Simulation summary

HSE06@PBE gives neutral interstitial O (O(i)) in GaInO3 (space group R-3) (40-atom supercell) a calculated widest gap near the Fermi level of 3.014 eV and a calculated gap between filled and empty levels of 3.014 eV. Experiment gives undoped GaInO3 (β-Ga2O3 type, C2/m) a band gap of 3.3 eV (approximate).

DFT (r2SCAN) gives the fluorite-type purple gold(111) surface (film 3.5 angstroms in thickness) a surface energy of 0.95 J/m2.

AM05 predicts that Ge substituting for Bi (Ge(Bi)) in rhombohedral BFO (space group R3c) (1 out of 6) (remark: doubtful) has a net spin moment of the cell of 0.214 μB and a largest spin moment on one atom of 3.647 μB.

DFT (PBEsol) predicts that the Ga2In3P3As2(010) surface (space group Imm2) (film 6.1 angstroms in thickness) has a surface energy of 0.72 J/m2.

PET-OMat-S (machine-learned potential) gives PdCoSi2 (space group P21) an energy of formation of -0.41 eV/atom.

DFT (PBEsol) gives P substituting for S (P(S)) in a sheet of HfSSe (with 8.33% phosphorus) a height between the outermost atoms of 3.296 Å, a mean distance from the doped site to its 3 nearest neighbours of 2.495 Å and a change in area per atom of 1.558 %.

PET-MAD-S 1.6 (machine-learned potential) predicts that the zinc-blende cuprous chloride(110) surface (film 16.8 angstroms in thickness) (remark: doubtful: the cells may differ in a second way, such as a distortion that only some of them made, so their differences needn't come from the stated change) has a surface energy of -0.13 J/m2.

DFT (PBE) predicts that a neutral vacant O site (Va(O)) (next to 1 Hf and 1 Ti) in TiHfPb2O6 (space group P4mm) (30-atom supercell) has a calculated widest gap near the Fermi level of 1.187 eV and a calculated gap between filled and empty levels of 0.810 eV.

PW91 gives the (010) surface of Al6As2PSb3 (space group Cm) (18.7 Å film) an ionization energy of 4.76 eV.

DFT (r2SCAN) predicts that a neutral vacant In site (Va(In)) (site 2 of 2) in AlIn2Sc2N5 (space group R3m) (40-atom supercell) (remark: doubtful: the moment doesn't fit the electron count, so bands are partly filled on this k-mesh) has a net spin moment of the cell of 1.815 μB and a largest spin moment on one atom of 0.234 μB.

DFT (PBEsol) predicts that a (100)-oriented slab of gallium(III) oxide (slab thickness of about 12 Å) has an electron affinity of 4.87 eV.

MACE-MPA-0 (machine-learned potential) gives As substituting for Se (As(Se)) (next to 3 Mo) in MoTaSe4 (space group P-6m2) (1 out of 16) (remark: doubtful: it includes the strain energy of another functional's geometry) a substitution energy of 1.41 eV.

hybrid DFT (HSE06) gives the (11-20) surface of GaAlPSb (space group P3m1) (4.1 Å film) an electron affinity of 3.62 eV.

DFT (r2SCAN) gives a sheet of Mo2VS4Se2 (space group Cm) (1 layer) (remark: doubtful) a work function of 5.59 eV.

r2SCAN+SOC gives a neutral Hf-on-Ta antisite defect (Hf(Ta)) in NbTa2HfC4 (space group C2/m) (32-atom supercell) a density of states within about 0.4 eV of the Fermi level of 0.282 states/eV per atom.

DFT (r2SCAN) gives Si4GeC3 (space group P-43m) (remark: doubtful) a density of states within about 0.4 eV of the Fermi level of 0.089 states/eV per atom.

PBE+D3(BJ) gives the orthorhombic bismuth(III) selenide(100) surface (space group Pnma) (film 5.8 angstroms in thickness) (remark: doubtful: it includes the strain energy of another functional's geometry) a surface energy of 0.27 J/m2.

MACE-MPA-0 (machine-learned potential) predicts that Ga3In2As3Sb2 (space group Cm) has a shear modulus (Hill average) of 23.91 GPa, a Young's modulus (Hill average) of 61.79 GPa, a highest zone-centre vibration of the computed cell of 227.6 cm⁻¹ and an energy of mixing from In5As3Sb2 and Ga5As3Sb2 in the Cm structure of 1.447 meV/atom.

DFT (PBE) gives a two-dimensional structure of zirconium triselenide an ionization energy of 5.31 eV.

DFT (PBE) gives the PbSrTe2(11-20) surface (space group R-3m) (film 4.7 angstroms in thickness) a mean distance to the nearest neighbour of 3.072 Å, a distance between the film's outermost nuclei of 2.496 Å and a shortest distance between two atoms of 3.023 Å.

LDA (VWN) predicts that the palladium(110) surface (film 8.2 angstroms in thickness) (remark: doubtful: it includes the strain energy of another functional's geometry) has a surface energy of 2.26 J/m2. In the lab, Pd (fcc, Fm-3m) shows a mean surface energy of 2.1 J/m².

PBEsol+D3(BJ) predicts that the (10-10) surface of wurtzite MgO (space group P63mc) (11.4 Å film) has an electron affinity of 2.72 eV. When MgO (rocksalt, Fm-3m) is measured, the electron affinity is 0.85 eV (300 K).

MACE-MPA-0 (machine-learned potential) gives a neutral Al-on-Zr antisite defect (Al(Zr)) (site 3 of 3) in Al6Zr10O (space group P-31m) (34 atoms per supercell, pure elements as reference) a defect formation energy of 0.04 eV.

HSE06@PBE predicts that the (110) surface of zinc-blende MgSe (space group F-43m) (12.6 Å film) has a calculated band gap of 3.68 eV. Experimentally, bulk MgSe (zincblende, F-43m) has a band gap of 4.0 eV.